interstitial H near the Si(110)/SiO2 interface, depth 7.7 Å in Si (interface 1), bonded to 2 Si in charge state +1 and to 1 Si in charge state -1
functional: r2SCAN
remark: one site in one model; the same calculation in HSE06 missed its lab check
thermodynamic transition level ε(+1/-1) relative to the Si valence band maximum: 0.57 eV